freestanding anatase (I41/amd) TiO$_{2}$ (001) slab with 4 cation layers, without adsorbed species by HSE06 on r²SCAN+rVV10 geometries (remark: this method missed its lab check; the k-mesh can miss a band edge) → mean bulk-based ionization potential (IP) of the top and bottom surfaces 7.95 eV
SiC (F-43m), recoiling C atom, bonded to 4 Si, 184-atom cell at 0 K, kicked along [0.32 -0.48 1], 26° from pointing at a bonded neighbour, on a line that passes 0.8 Å from the Si atom 1.7 Å ahead by r²SCAN molecular dynamics (remark: not checked against measurements; from the kinematics of one head-on collision with a free atom) → threshold Xe ion energy for any lasting displacement damage 122 eV, E$_{min}$ of electrons to transfer E$_{d}$ (any surviving defect) 175 keV